Simulation summary

| formula | space group | functional | result |
|---|---|---|---|
| CaZnAl | Imma, No. 74 | r2SCAN+SOC | N(E) within ~0.2 eV of E_F 0.390 states/eV per atom |
| Fe5Al3 | Im-3m, No. 229 | r2SCAN | minimum optical phonon frequency ω_min at the Γ point (imaginary modes negative) -57.94 1/cm |
| ReRu2 | P6_3/mmc, No. 194 | HSE06 | calculated bandgap 0.00 eV |
| CdHgZn2S4 | R3m | B1WC | calculated minimum vertical band gap 1.577 eV |